{"compound": "hexagonal Si3N4 (0001) on a cubic C (111) substrate", "method": "r2SCAN+rVV10", "minimum atom–atom distance between film and substrate [angstrom]": 1.53}